DFT results

With ωB97X-D3(BJ), we obtain for the post-reactive complex for SnCl2 + In(CH3)3 → Sn(CH3)Cl + In(CH3)2Cl (ligand exchange, gas phase) (multiplicity = 1) a tin–chlorine distance for the bond that the reaction cleaves of 2.58 Å, a tin-chlorine bond order from Mayer analysis for the bond that the reaction breaks of 0.53, an indium–carbon distance for the bond that the reaction cleaves of 4.07 Å, an indium-carbon bond order from Mayer analysis for the bond that the reaction breaks of 0.00, a Sn–C distance (bond formed in the reaction) of 2.17 Å and a Mayer bond order (MBO) of the Sn–C bond created during the reaction of 1.06.
With ωB97X-D3(BJ), we obtain for the transition structure for formation of Sn(CH3)Cl3 and Ga(CH3)2Cl via gas-phase ligand exchange of SnCl4 with Ga(CH3)3 (S = 0 pathway) an interatomic distance R(Sn-Cl) of the cleaving bond of 2.35 Å, a Mayer bond index of the breaking Sn···Cl bond of 0.82, an interatomic distance R(Ga-C) of the cleaving bond of 2.05 Å, a Mayer bond index of the breaking Ga···C bond of 0.73, a length of the developing tin–carbon bond of 2.70 Å and a Mayer bond order of the developing tin–carbon bond of 0.37.
With ωB97X-D3(BJ), we obtain for the transition structure for formation of SnClF and SiClF3 via gas-phase ligand exchange of SnCl2 with SiF4 (step 1 of the 2-step path with 2S+1 = 1) a tin–chlorine distance for the bond that the reaction cleaves of 2.55 Å, a tin-chlorine bond order from Mayer analysis for the bond that the reaction breaks of 0.56, a silicon–fluorine distance for the bond that the reaction cleaves of 1.74 Å, a silicon-fluorine bond order from Mayer analysis for the bond that the reaction breaks of 0.76, a Sn–F distance (bond formed in the reaction) of 2.23 Å and a Mayer bond order (MBO) of the Sn–F bond created during the reaction of 0.28.